FrYCdS3 (space group Cmcm)
functional: r²SCAN+rVV10
electron effective mass m_e* along the a direction: 0.32 m_e
c-axis electron effective mass: 0.48 m_e
electron effective mass along [010]: 0.55 m_e

RbK2ZrF7 (space group Cm)
functional: r2SCAN meta-GGA
b-axis hole effective mass: 20 m_e
m_h at 2° to [100]: 27 m_e

Rb2AsI5 (space group I4mm)
functional: r²SCAN+rVV10
calculated VBM–CBM gap: 2.1 eV

Tl3La3ZrS8 (space group R-3m)
functional: r²SCAN+rVV10 shifted to the HSE06 gap
calculated onset–gap separation (E_onset − E_gap): 0.62 eV
energy at which direct absorption first reaches 10 per micrometre: 2.99 eV
α_direct at λ = 589 nm: 0.096 per μm
ideal solar cell efficiency η (thickness L = 0.5 μm, direct absorption): 11.2 %

Co2NiGe (space group P4/mmm)
functional: r2SCAN meta-GGA
formation energy: -0.1 eV atom⁻¹

ZnCoAl4O8 (space group F-43m)
functional: r²SCAN+U
fractional change in magnetic moment per fractional change in volume: 0.03
bulk modulus B: 212 GPa

SrPdPtGa2 (space group P4/nmm)
functional: r2SCAN meta-GGA
ε_1 at 633 nm: -12
imaginary part of the relative permittivity at 633 nm: 10

Ca2Pd3Sb (space group R-3m)
functional: r2SCAN meta-GGA
L* (CIELAB colour): 80
CIE a*: -1
b*: 7
chroma (C*_ab): 7

RbTlBeBr4 (space group P21/m)
functional: r²SCAN+rVV10 shifted to the HSE06 gap
energy at which direct absorption first reaches 1 per micrometre: 5.26 eV
calculated onset–gap separation (E_onset − E_gap): 0.16 eV
energy at which direct absorption first reaches 10 per micrometre: 5.38 eV
α_direct at λ = 589 nm: 0.00 per μm
ideal solar cell efficiency η (thickness L = 0.5 μm, direct absorption): 0.0 %

FeNi2Au (space group Pmmm)
functional: r2SCAN meta-GGA
formation energy: 0.0 eV atom⁻¹

Y5CuZn4 (space group P4/mmm)
functional: r2SCAN meta-GGA
calculated VBM–CBM gap: 0.0 eV

Sr6NiAu2 (space group R-3)
functional: r2SCAN meta-GGA
calculated band gap including spin-orbit coupling: 0.00 eV

Zr5SnSi2 (space group I4/mcm)
functional: r2SCAN meta-GGA
L* (CIELAB colour): 74
CIE a*: 0.00
b*: 3
chroma (C*_ab): 3

Ba2TiVS6 (space group P-3m1)
functional: r²SCAN shifted to the HSE06 gap
calculated onset–gap separation (E_onset − E_gap): 0.13 eV
energy at which direct absorption first reaches 10 per micrometre: 1.53 eV
α_direct at λ = 589 nm: 26 per μm
ideal solar cell efficiency η (thickness L = 0.5 μm, direct absorption): 28.2 %

PdAu2Ga8 (space group C2/m)
functional: r2SCAN meta-GGA
Im ε_inter at ħω = 3 eV: 12
Im ε_inter at ħω = 5 eV: 4.3

C15H15N5O3Zn (space group P-1)
functional: r²SCAN+rVV10
average Bader charge of Zn: 1.32 e
average Bader charge of C: 0.47 e
average Bader charge of O: -1.28 e
average Bader charge of N: -1.34 e
average Bader charge of H: 0.15 e

TbHoZn2As2O2 (space group P4mm)
functional: HSE06 hybrid DFT
remark: 4f levels left out
calculated minimum direct energy gap: 1.75 eV

Hf4C2SbP (space group P-6m2)
functional: r2SCAN meta-GGA
Im ε_inter at ħω = 0.5 eV: 53
Im ε_inter at ħω = 0.75 eV: 41
Im ε_inter at ħω = 1 eV: 40
Im ε_inter at ħω = 1.25 eV: 39
Im ε_inter at ħω = 1.5 eV: 23
Im ε_inter at ħω = 2 eV: 18

ZnTiNb2O8 (space group P2)
functional: r2SCAN meta-GGA
minimum Nb–O interatomic distance: 1.87 angstrom
minimum Ti–O interatomic distance: 1.89 angstrom
minimum Zn–O interatomic distance: 2.03 angstrom

ZrCu6Zn6 (space group Immm)
functional: r2SCAN meta-GGA
Zr 4d contribution to N(E_F) in states per eV per Zr atom: 1.88
Cu 3d contribution to N(E_F) in states per eV per Cu atom: 0.12
Zn 3d contribution to N(E_F) in states per eV per Zn atom: 0.010

BaFeIrO6 (space group P312)
functional: r²SCAN+U
crystallographic density D_x: 5.95 g/cm³

AgCuPtO4 (space group C2/m)
functional: r2SCAN meta-GGA
net spin moment: 0.0 μ_B/atom

Bi5Al2O12 (space group C2/m)
functional: r2SCAN meta-GGA
bulk modulus B: 131 GPa

Cu3FeO6 (space group Cmmm)
functional: r²SCAN+U
calculated VBM–CBM gap: 0.5 eV

Ti6InBi (space group Pm-3)
functional: r2SCAN meta-GGA
shear modulus: 61.0 GPa
Young modulus: 154 GPa
transverse contraction ratio: 0.26
crystallographic density D_x: 6.78 g/cm³
bulk modulus B: 108 GPa
elastic anisotropy index Aᵁ: 0.38

MgGeS3 (space group P21/c)
functional: r²SCAN+rVV10
DOS effective mass m*_DOS (holes): 2.2 m_e
valence-band effective DOS at room temperature: 8.2e+19 per cm³
splitting of the top two valence bands: 0.18 eV

CaAgSn (space group P-6m2)
functional: r2SCAN meta-GGA
Im ε_inter at ħω = 3 eV: 13
Im ε_inter at ħω = 5 eV: 5.2

NaBaCe2(CO3)4F (space group P63/mmc)
functional: r²SCAN+U
per-atom electron population of the occupied C(2p) states: 1.4
carbon 2p band centre (filled states only, valence band top at zero): -7.94 eV
per-atom electron population of the occupied O(2p) states: 4.7
oxygen 2p band centre (filled states only, valence band top at zero): -5.09 eV
per-atom electron population of the occupied F(2p) states: 5.5
fluorine 2p band centre (filled states only, valence band top at zero): -5.20 eV

V5C2 (space group C2/c)
functional: r2SCAN meta-GGA
L* (CIELAB colour): 80
CIE a*: 1
b*: 0.00
chroma (C*_ab): 1

Na3Pb2NbSe6 (space group C2/m)
functional: r²SCAN+rVV10
average volume per atom: 25 Å^3/atom

Sr3Mn2NbO9 (space group P-3m1)
functional: r²SCAN+U
maximum local spin magnetic moment μ_spin within a sphere: 2.98 Bohr magnetons

BaPtCuGa5 (space group Imm2)
functional: r2SCAN meta-GGA
per-atom electron population of the occupied Ga(4s) states: 1.2
occupied Ga 4s band center relative to the Fermi level: -6.34 eV
per-atom electron population of the occupied Ga(4p) states: 2.2
occupied Ga 4p band center relative to the Fermi level: -3.63 eV